Calculated properties

Compound & Symmetry & Method & V/N [Å3/atom] \\
\hline
ordered In$_{0.25}$Al$_{0.75}$As$_{0.875}$Sb$_{0.125}$ & P3m1 & SCAN+rVV10 & 24.7 \\